Simulation summary

[r²SCAN (our DFT code, free layers: 2, k points: 12, layers: 7)] oxygen adlayer on an Al(111) slab strained by -2%: O adsorption energy at 1/4 ML = -4.50 eV, O adsorption energy from 1/4 to 1/2 ML = -4.84 eV, change in work function at 1/4 ML = 0.011 eV, upright O vibration at 1/4 ML = 417 cm⁻¹
[HSE06 (our DFT code)] oxygen adlayer on an Ir(111) slab strained by +3.5%: O adsorption energy at 1/4 ML = -1.68 eV, change in work function at 1/4 ML = 0.08 eV
[r²SCAN (VASP, free layers: 2, k points: 12, layers: 4)] oxygen on Rh(111): O adsorption energy at 1/4 ML = -2.08 eV, change in work function at 1/4 ML = 0.60 eV
[the mean of r²SCAN and BEEF-vdW] O/Re(1 ML)/W/Ta(110) (ε = -4.8%): O adsorption energy at 1/4 ML = -3.33 eV, O adsorption energy from 1/4 to 1/2 ML = -3.15 eV, O adsorption energy from 1/2 to 1 ML = -2.59 eV, change in work function at 1/4 ML = 0.20 eV, upright O vibration at 1/4 ML = 501 cm⁻¹, energy of swapping the top two layers under oxygen = -0.39 eV/atom
[the mean of r²SCAN and BEEF-vdW] oxygen on a monolayer of Tc on Re on Tc(0001) at +1% strain: O adsorption energy at 1/4 ML = -3.65 eV, O adsorption energy from 1/4 to 1/2 ML = -3.42 eV, O adsorption energy from 1/2 to 1 ML = -2.86 eV, change in work function at 1/4 ML = 0.32 eV, upright O vibration at 1/4 ML = 502 cm⁻¹, energy of swapping the top two layers under oxygen = 0.21 eV/atom
[the mean of r²SCAN and BEEF-vdW] oxygen on a monolayer of Pd on Os on Ru(0001): O adsorption energy at 1/4 ML = -0.813 eV, O adsorption energy from 1/4 to 1/2 ML = -0.127 eV, O adsorption energy from 1/2 to 1 ML = 1.17 eV, change in work function at 1/4 ML = 1.07 eV, upright O vibration at 1/4 ML = 456 cm⁻¹, energy of swapping the top two layers under oxygen = 0.035 eV/atom
[the mean of r²SCAN and BEEF-vdW] atomic oxygen on the Al monolayer supported on Ag(111) at a strain of +3%: O adsorption energy at 1/4 ML = -4.47 eV, O adsorption energy from 1/4 to 1/2 ML = -4.52 eV, O adsorption energy from 1/2 to 1 ML = -5.52 eV, change in work function at 1/4 ML = -0.19 eV, upright O vibration at 1/4 ML = 318 cm⁻¹, energy of swapping the top two layers under oxygen = 2.0 eV/atom
[PET-MAD (a learned potential)] oxygen adlayer on a Ni(111) slab strained by +5%: O adsorption energy at 1/4 ML = -3.80 eV, O adsorption energy from 1/4 to 1/2 ML = -3.08 eV, O adsorption energy from 1/2 to 1 ML = -1.58 eV, upright O vibration at 1/4 ML = 483 cm⁻¹
[PET-MAD (a learned potential)] O/Ni(1 ML)/Rh/Ir(111): O adsorption energy at 1/4 ML = -4.05 eV, O adsorption energy from 1/4 to 1/2 ML = -3.50 eV, O adsorption energy from 1/2 to 1 ML = -2.24 eV, upright O vibration at 1/4 ML = 400 cm⁻¹
[HSE06 (VASP)] O adsorbed on monolayer Pt on Ir(111): O adsorption energy at 1/4 ML = -0.637 eV, O adsorption energy from 1/4 to 1/2 ML = -0.044 eV, O adsorption energy from 1/2 to 1 ML = 1.32 eV, change in work function at 1/4 ML = 0.58 eV
[PET-MAD (a learned potential)] O adsorbed on monolayer Co on Pd(111): O adsorption energy at 1/4 ML = -5.05 eV, O adsorption energy from 1/4 to 1/2 ML = -4.58 eV, O adsorption energy from 1/2 to 1 ML = -4.18 eV, upright O vibration at 1/4 ML = 390 cm⁻¹
[HSE06 (VASP)] oxygen on Sc(0001) at -2.5% strain: O adsorption energy at 1/4 ML = -6.57 eV, O adsorption energy from 1/4 to 1/2 ML = -6.67 eV, O adsorption energy from 1/2 to 1 ML = -6.57 eV, change in work function at 1/4 ML = -0.22 eV